Calculated properties

orthorhombic Mg2TiNbO5N (space group Pbca) / HSE / computed direct band gap 3.62 eV / computed E_gap with SO coupling 3.62 eV
(100)-oriented tetragonal V9InSn2 surface (space group P42/mmc) / r²SCAN / specific surface energy 1.95 J m-2
AgCuAl2O4 (space group P-6m2) / r²SCAN / shear modulus G 72 GPa / elastic modulus (E) 190 GPa
cubic ScZnIn (space group F-43m), type: ZrBeSi / a second structure type / computed KS band gap (ZrBeSi prototype structure) 0.00 eV
tetragonal Ba2Mn2Ni8Be5SiAs4 (space group I4/mmm) / r²SCAN / shear modulus G 49 GPa / elastic modulus (E) 125 GPa
orthorhombic B2O3 (space group Pbcn) / AFQMC on cohesion (against r²SCAN) / cohesive energy correction ΔE_coh from AFQMC -0.08 eV/atom
rhombohedral TaSb7Se13 (space group R3m) / r²SCAN+rVV10 / computed band gap of the free-standing monolayer 0.95 eV
(100)-oriented tetragonal PtTcO4 surface (space group I41md) / r²SCAN / E_vac − EF 5.96 eV
trigonal FeCoSb2 (space group P-3m1) / r²SCAN / incompressibility 103 GPa
calcite-type FeBO3 / HSE06 fit to orders, Monte Carlo (remark: classical, and 377 K with the quantum factor) / Néel temperature from HSE06 energy mapping 269 K [experimental value: Néel temperature 348 K (weak ferromagnet)]
tetragonal LiMgGaAlPbBi (space group P4/mmm) / r²SCAN / theoretical density 6.40 g cm⁻³ / E_compound − E_competing phases 158 meV per atom / cohesive energy Ec 2.58 eV/atom / total DOS at the Fermi energy 0.36 per eV per atom
orthorhombic TiWB2 (space group Pmc21) / r²SCAN / shear modulus G 238 GPa / elastic modulus (E) 561 GPa
TaNi2Te2 (space group Pnma) / r²SCAN+rVV10 / incompressibility 54 GPa
orthorhombic ZnSnN2 (space group Pmc21) / r²SCAN / formation energy per atom -0.09 eV/atom
triclinic Na3CoO(CO3)2 (space group P1) / r²SCAN+U / mean atomic volume 13.2 Å³ per atom
Sc3AsSe6 (space group C2221) / r²SCAN+rVV10 / theoretical density 4.64 g cm⁻³ / E_compound − E_competing phases 6 meV per atom / cohesive energy Ec 4.70 eV/atom
monoclinic W2MoN5 (space group Cm) / r²SCAN / mean atomic volume 10.0 Å³ per atom
monoclinic HfV2O5 (space group P21/c) / r²SCAN+U+rVV10 / mean atomic volume 10.6 Å³ per atom
FeAl2Ge (space group P2/m) / r²SCAN / max. atomic moment 0.90 μ_B / net magnetization 0.00 T / magnitude of the spin polarisation of the Fermi-level density of states 8 %
rhombohedral CaSO4 (space group R3m) / DD-r²SCANH / computed band gap Eg 9.54 eV
MgMoO4 (space group F-43m) / the RPA on formation and cohesion (on r²SCAN's orbitals) / RPA-calculated E_form -2.28 eV/atom / E_coh (RPA) 5.21 eV/atom [experimental value: MgMoO4 (C2/m): formation enthalpy -1400.8 kJ/mol (298 K)]
cubic LiVN (space group F-43m) / r²SCAN / incompressibility 159 GPa
Sr2MnO4 (space group I4/mmm) / r²SCAN+U / computed band gap Eg 1.22 eV
MnAlZrO5 (space group P21/c) / r²SCAN+U / formation energy per atom -3.08 eV/atom